First-principles data

Within r2SCAN, the H interstitial (Hᵢ) in Al₂MoWLiB₂ (space group Cmcm) is found to have a binding energy of one added H atom of -0.10 eV, a volume that one added H atom takes up of 5.9 Å³ and a change of the cell's net moment with one H atom added of 0.00 μB.

Within r2SCAN, the H interstitial (Hᵢ) in Ga₂ZnTi (space group P4₂/mmc) is found to have a binding energy of one added H atom of -1.04 eV, a volume that one added H atom takes up of 3.4 Å³ and a change of the cell's net moment with one H atom added of 0.00 μB.

Within r2SCAN, the H interstitial (Hᵢ) in GaZn₅Ir₉Si₃ (space group P3m1) is found to have a binding energy of one added H atom of -1.12 eV, a volume that one added H atom takes up of 5.0 Å³ and a change of the cell's net moment with one H atom added of 0.00 μB.

Within r2SCAN, the H interstitial (Hᵢ) in SnFe₃ (space group R3̄m) (remark: in a cell of 16 atoms) is found to have a binding energy of one added H atom of 0.06 eV and a volume that one added H atom takes up of 1.5 Å³.

Within r2SCAN, the H interstitial (Hᵢ) in Be₄Cu₃Rh (space group P4/mmm) is found to have a binding energy of one added H atom of -0.88 eV, a volume that one added H atom takes up of 3.3 Å³ and a change of the cell's net moment with one H atom added of 0.00 μB.

Within r2SCAN, the H interstitial (Hᵢ) in Al₃ZnIr₄ (space group Pmmm) is found to have a binding energy of one added H atom of -0.98 eV, a volume that one added H atom takes up of 4.0 Å³ and a change of the cell's net moment with one H atom added of 0.00 μB.

Within r2SCAN, the H interstitial (Hᵢ) in Zr₂₆Ba₃Na₆N₃₉ (space group P1) is found to have a binding energy of one added H atom of 1.82 eV, a volume that one added H atom takes up of -0.9 Å³ and a change of the cell's net moment with one H atom added of 0.00 μB.

The H interstitial (Hᵢ) in B₄AsP₃ (space group P4̄3m) was studied in r²SCAN+rVV10 (remark: may include the filling of a band), where its binding energy of one added H atom equals -2.35 eV.

Within r2SCAN, the H interstitial (Hᵢ) in ReNb (space group Pm3̄m) (remark: in a cell of 8 atoms) is found to have a binding energy of one added H atom of -0.69 eV and a volume that one added H atom takes up of 3.0 Å³.

The H interstitial (Hᵢ) in YCaSbTe (space group P4/mmm) was studied in r2SCAN, where its binding energy of one added H atom equals -1.13 eV, its volume that one added H atom takes up equals -0.3 Å³ and its change of the cell's net moment with one H atom added equals 0.00 μB.

Interstitial H in NaAu2In3 (space group Cmcm) was studied in r2SCAN, where its binding energy of one added H atom equals -0.46 eV, its volume that one added H atom takes up equals 6.6 Å³ and its change of the cell's net moment with one H atom added equals 0.00 μB.

The H interstitial (Hᵢ) in VLiO₂ (space group C2/m) was studied in r²SCAN+U, where its binding energy of one added H atom equals -1.13 eV, its volume that one added H atom takes up equals 3.3 Å³ and its change of the cell's net moment with one H atom added equals 1 μB.

The H interstitial (Hᵢ) in MgCa₃Te₄ (space group Cmmm) was studied in r2SCAN (remark: may include the filling of a band), where its binding energy of one added H atom equals -1.65 eV.

Within r2SCAN, the H interstitial (Hᵢ) in half-Heusler IrTaGe (remark: in a cell of 12 atoms, may include the filling of a band) is found to have a binding energy of one added H atom of -1.87 eV.

The H interstitial (Hᵢ) in TbB₂C₂ (space group P4/mbm) was studied in r2SCAN (remark: 4f moments left out), where its binding energy of one added H atom equals -0.48 eV, its volume that one added H atom takes up equals 2.5 Å³ and its change of the cell's net moment with one H atom added equals 0.00 μB.

Within r2SCAN, the H interstitial (Hᵢ) in MoGeSi (space group I4mm) is found to have a binding energy of one added H atom of -1.07 eV and a volume that one added H atom takes up of 2.9 Å³.